Simulation summary

| Crystal | System | Theory | Remark | ¹⁷O quadrupolar coupling constant C_Q [MHz] | Quadrupole asymmetry parameter η |
|---|---|---|---|---|---|
| reduced-density amorphous InGaZnO<sub>4</sub> (ρ = 5.24 g cm⁻³) | O atom (neighbours Zn at 1.90 Å (which has 3 O), Ga at 1.96 Å (5 O), In at 2.23 Å (5 O), In at 2.49 Å (5 O); 3.26 Å from the defect) at an O vacancy (charge +2; the missing O was bonded to 1 Ga and 2 Zn; nearest metals Zn at 2.1 Å, Zn at 3.1 Å, Zn at 3.3 Å, Zn at 3.4 Å and In at 3.4 Å) | r²SCAN | such values missed their lab check; a learned potential made the glass; includes a lasting rearrangement of the glass | 1.90 | 0.43 |